hafnium zirconium oxide (HfZr₃O₈) (P1̄) by the study of doping limits (r2SCAN, against HSE06's band edges) → p-type doping limit above the VBM 1.01 eV
Nb₂MoSiTe₆ (Pnma) by the study of doping limits (r2SCAN+rVV10, against HSE06's band edges) → p-type doping limit above the VBM 0.03 eV, n-type Fermi-level limit below E_C 0.44 eV
AgCuMg4In2S8 (Pm) by the study of doping limits (r2SCAN, against HSE06's band edges) → p-type doping limit above the VBM 0.93 eV, n-type Fermi-level limit below E_C 0.64 eV, min(n-type doping limit below CBM, p-type doping limit above VBM) 0.64 eV
magnesium germanium phosphide (I4̄2d) by the study of doping limits (r2SCAN+rVV10, against HSE06's band edges) → p-type doping limit above the VBM 0.39 eV, n-type Fermi-level limit below E_C 0.16 eV, larger of the doping-limit offsets E_C − E_lim(n) and E_lim(p) − E_V 0.39 eV